Simulation summary

With DFT-PBEsol, we obtain for t-phase ZrO2 (P42/nmc) doped with 6.25% Sc (cation-site basis) and 3.12% H (anion-site basis) (zero stress, one Zr30Sc2O62H2 special quasirandom structure (SQS)) (remark: the same calculation in r2SCAN+rVV10 missed its lab check) a mean static k value at fixed strain of 48.1, an ε_min^S (static, smallest principal value) of 20.3, an intermediate principal clamped static permittivity ε^S of 61.0 and an ε_max^S (static, largest principal value) of 63.0.